First-principles data

At the r2SCAN level, PdTl (space group P213) shows a shear modulus of 18.1 GPa and a Young's modulus of 50.8 GPa.
According to r2SCAN, SrCa2LaLuFe2Nb2As2N6S (space group I4mm) has a shear modulus of 53 GPa and a Young's modulus of 134 GPa.
At the r2SCAN level, MnCo2Ga8 (space group Cmmm) shows a shear modulus of 54 GPa and a Young's modulus of 135 GPa.
According to r2SCAN, NbVSe8 (space group P422) has a shear modulus of 37 GPa and a Young's modulus of 90 GPa.
According to r2SCAN, monoclinic Co3Se4 has a shear modulus of 50 GPa and a Young's modulus of 125 GPa.
According to r2SCAN+rVV10, ZnCO3·5H2O (space group P1) has a shear modulus of 15 GPa and a Young's modulus of 38 GPa.
According to r2SCAN, NbVO5 (space group P4/n) has a shear modulus of 47 GPa and a Young's modulus of 102 GPa.
At the r2SCAN level, Au3AlO4 (space group P-1) shows a shear modulus of 45 GPa and a Young's modulus of 121 GPa.
According to r2SCAN+U, VSb2O6 (space group P-31m) has a shear modulus of 77 GPa and a Young's modulus of 195 GPa.
According to r2SCAN+rVV10, LiAlTe2 (space group I-42d) has a shear modulus of 14 GPa and a Young's modulus of 37 GPa.
At the r2SCAN+rVV10 level, BNO4 (space group P21/c) shows a shear modulus of 7 GPa and a Young's modulus of 19 GPa.
According to r2SCAN, NiBe3O (space group P-4m2) has a shear modulus of 105 GPa and a Young's modulus of 261 GPa.
At the r2SCAN level, PdTe2 (space group Fd-3m) shows a shear modulus of 10 GPa and a Young's modulus of 26 GPa.
According to r2SCAN, V2CrH6 (space group Immm) has a shear modulus of 76 GPa and a Young's modulus of 186 GPa.
At the r2SCAN level, BiRuO4 (space group P2/c) shows a shear modulus of 61 GPa and a Young's modulus of 159 GPa.
At the r2SCAN level, Ca3Sn (space group Pm-3m) shows a shear modulus of 31 GPa and a Young's modulus of 70 GPa.
According to r2SCAN+rVV10, Hg2CdSeS2 (space group Cmc21) has a shear modulus of 14 GPa and a Young's modulus of 38 GPa.
At the r2SCAN level, Fe2Ru3Al (space group Cmmm) shows a shear modulus of 127 GPa and a Young's modulus of 321 GPa.
At the r2SCAN level, MnCoAl2 (space group P4/mmm) shows a shear modulus of 98 GPa and a Young's modulus of 236 GPa.
According to r2SCAN, WNiP (space group P-62m) has a shear modulus of 92 GPa and a Young's modulus of 249 GPa.
According to r2SCAN+U, Th2Mo2O7 (space group Fd-3m) has a shear modulus of 90 GPa and a Young's modulus of 235 GPa.
According to r2SCAN+U, Mg4VO5 (space group R-3m) has a shear modulus of 129 GPa and a Young's modulus of 308 GPa.
At the r2SCAN level, Fe3GaAl2 (space group Pmmm) shows a shear modulus of 83 GPa and a Young's modulus of 208 GPa.
At the PBEsol level, SrCeBiAuO6 (space group Pm) shows a shear modulus of 37 GPa and a Young's modulus of 99 GPa.
According to r2SCAN+rVV10, LiInSe2 (space group Pmc21) has a shear modulus of 14 GPa and a Young's modulus of 38 GPa.
At the r2SCAN level, Lu2Ni9Al (space group Cmmm) shows a shear modulus of 79 GPa and a Young's modulus of 204 GPa.
According to r2SCAN, Li6Ir2O7 (space group C2/m) has a shear modulus of 26 GPa and a Young's modulus of 68 GPa.
At the r2SCAN level, Zr2FeN (space group P63/mmc) shows a shear modulus of 78 GPa and a Young's modulus of 197 GPa.
According to r2SCAN+U, BaLaFeMoO6 (space group P21/m) has a shear modulus of 52 GPa and a Young's modulus of 142 GPa.
At the r2SCAN+U+rVV10 level, CaCu4O6 (space group P-1) shows a shear modulus of 29 GPa and a Young's modulus of 77 GPa.
According to r2SCAN, B6Sb (space group R-3m) has a shear modulus of 146 GPa and a Young's modulus of 340 GPa.
At the r2SCAN level, V6Si2AsSe6 (space group P1) shows a shear modulus of 19 GPa and a Young's modulus of 47 GPa.